First-principles data

## Ca2MgZn5 (Cmcm)
r2SCAN results
density of electronic states at εF: 0.48 per eV per atom

## CrMn5Co2 (I4/mmm)
r2SCAN results
interband contribution to ε2 at 0.5 eV: 23
interband contribution to ε2 at 0.75 eV: 27
interband contribution to ε2 at 1 eV: 29
interband contribution to ε2 at 1.25 eV: 34
interband contribution to ε2 at 1.5 eV: 28
interband contribution to ε2 at 2 eV: 24

## Nd3LaRb4Se8 (R-3m)
r2SCAN+rVV10 shifted to the HSE06 gap results
remark: 4f levels left out
computed onset energy in excess of the band gap Eg: 0.44 eV
threshold energy for direct absorption of 10 per micrometer: 3.33 eV
α_direct at λ = 589 nm: 0.00 per μm
ideal solar cell efficiency η (thickness L = 0.5 μm, direct absorption): 2.8 %

## PtRu2La5 (I4/mcm)
r2SCAN results
average atomic basin volume of lanthanum from Bader analysis: 24.8 Å³
average atomic basin volume of ruthenium from Bader analysis: 26.1 Å³
average atomic basin volume of platinum from Bader analysis: 36.0 Å³

## V4PdSe8 (F-43m)
r2SCAN results
average Pd Bader charge: 0.18 e
average V Bader charge: 1.38 e
average Se Bader charge: -0.71 e

## Tl4Ce3ScS8 (R-3m)
r2SCAN+rVV10 results
computed fundamental gap including spin–orbit effects: 0.56 eV

## W2La2Si2C (C2/m)
r2SCAN results
density of electronic states at εF: 0.25 per eV per atom

## CrPd14Te (P4/mmm)
r2SCAN results
average atomic basin volume of chromium from Bader analysis: 10.9 Å³
average atomic basin volume of palladium from Bader analysis: 15.4 Å³
average atomic basin volume of tellurium from Bader analysis: 17.4 Å³

## TaNb2Ir (Ama2)
r2SCAN results
average atomic basin volume of tantalum from Bader analysis: 15.3 Å³
average atomic basin volume of niobium from Bader analysis: 14.6 Å³
average atomic basin volume of iridium from Bader analysis: 23.6 Å³

## GaY4PTe2 (P2/m)
r2SCAN+rVV10 results
principal EFG component Vzz at the Ga site: 5.97 ×10²¹ V/m²
Ga quadrupolar asymmetry parameter ηQ: 0.13
magnitude of e²qQ/h at the Ga site: 24.7 MHz
highest ν_NQR(Ga): 12.4 MHz
principal EFG component Vzz at the P site: 0.63 ×10²¹ V/m²
P quadrupolar asymmetry parameter ηQ: 0.14

## C8H6BrN (P-1)
r2SCAN+rVV10 shifted to the HSE06 gap results
refractive index in the long-wavelength limit: 1.82
clamped-ion dielectric permittivity ε(∞): 3.31
refractive index at 589 nm: 1.88
long-wavelength birefringence: 0.508
double refraction for 589 nm light: 0.577
Abbe number: 20

## NbIrS4 (Pmn21)
r2SCAN+SOC results
spin splitting of the valence band: 0.00 meV
SOC-induced conduction-band spin splitting: 0.00 meV
spin-splitting parameter α of the conduction band: 0.06 eV Å

## Ge3BF9 (P21/c)
r2SCAN+rVV10 results
fluorine 2p occupation number per atom: 5.5
occupied F 2p band center relative to the valence band maximum: -3.86 eV

## Pt2BaP3 (P21/c)
r2SCAN results
effective mass of electrons along the crystallographic b axis: 0.50 m_e
mn* at 8° to the bc-plane normal: 0.66 m_e
effective electron mass at 8° to the c direction: 1.2 m_e

## K3Bi2As3O12 (C2/c)
r2SCAN results
shortest As–O bond length: 1.67 Å
shortest Bi–O bond length: 2.23 Å
shortest K–O bond length: 2.68 Å

## NiLa2GeN (P21/m)
r2SCAN results
elastic modulus c44: 51.1 GPa
elastic modulus c55: 32.9 GPa
elastic modulus c66: 40.0 GPa
elastic modulus c15: 6.4 GPa
elastic modulus c25: 5.3 GPa
elastic modulus c35: -10.7 GPa

## CuRb2Br5 (I4mm)
r2SCAN+SOC results
spin splitting of the valence band: 63 meV
valence-band linear Rashba/Dresselhaus spin-splitting coefficient: 0.32 eV Å
SOC-induced conduction-band spin splitting: 19 meV

## CoBaP2O7 (P-1)
r2SCAN+U results
ratio of bulk to shear moduli (K/G): 1.88
longitudinal sound velocity: 4.95 km/s
shear sound velocity: 2.76 km/s
average speed of sound: 3.08 km/s
characteristic Debye temperature Θ: 388 K
minimum phonon thermal conductivity: 1.0 W m⁻¹ K⁻¹

## C12H8MnN2O4 (C2/c)
r2SCAN+rVV10 results
average atomic basin volume of nitrogen from Bader analysis: 14.4 Å³
average atomic basin volume of hydrogen from Bader analysis: 5.3 Å³
average atomic basin volume of manganese from Bader analysis: 10.5 Å³
average atomic basin volume of carbon from Bader analysis: 9.6 Å³
average atomic basin volume of oxygen from Bader analysis: 15.5 Å³

## NiSr (Cmcm)
r2SCAN results
volume: 26 Å^3/atom

## Sn3Rh6SrSi (P-6m2)
r2SCAN results
volume: 17 Å^3/atom

## Nb3Mn2Co7 (R-3m)
r2SCAN results
magnetic moment: 1.2 μB/atom

## CsSbO3 (R-3)
r2SCAN results
electron effective mass for density of states calculations: 0.46 m_e
effective density of states in the conduction band at 300 K: 7.8e+18 per cm³
energy of the next conduction band above the lowest one: 2.50 eV
mh*: 8.1 m_e
mdh*: 18 m_e
NV (300 K): 1.9e+21 per cm³

## GdNa3Cl6 (R3), 155Gd Mössbauer spectrum
r2SCAN+rVV10 results
Gd IS (vs. SmPd3 source): 0.52 mm/s
eQV_zz(Gd): 0.29 mm/s
principal EFG component Vzz at the Gd site: 0.65 ×10²¹ V/m²
Gd quadrupolar asymmetry parameter ηQ: 0.00

## C7H9LiO9S (P-1)
r2SCAN+rVV10 results
effective electron mass in the a direction: 2.5 m_e

## Rb3K3Te2S4 (P-62m)
HSE06 results
computed bandgap: 1.2 eV

## Zn4CoZr5 (P4/mmm)
r2SCAN results
interband contribution to ε2 at 3 eV: 17
interband contribution to ε2 at 5 eV: 7.3

## Ca2UH8 (Immm)
r2SCAN shifted to the HSE06 gap results
computed onset energy in excess of the band gap Eg: 0.11 eV
threshold energy for direct absorption of 10 per micrometer: 3.92 eV
α_direct at λ = 589 nm: 0.00 per μm
ideal solar cell efficiency η (thickness L = 0.5 μm, direct absorption): 11.0 %

## AlNaK2O3 (Cmme)
HSE06 results
computed bandgap: 4.8 eV

## GdFrPo2 (R-3m)
r2SCAN+rVV10 results
volume: 43 Å^3/atom

## Zn3CoMg2 (R-3m)
r2SCAN results
magnetic moment: 0.0 μB/atom

## Ir2TiZr2 (Immm)
r2SCAN results
450 nm reflectance: 52 %
550 nm reflectance: 55 %
633 nm reflectance: 52 %
650 nm reflectance: 52 %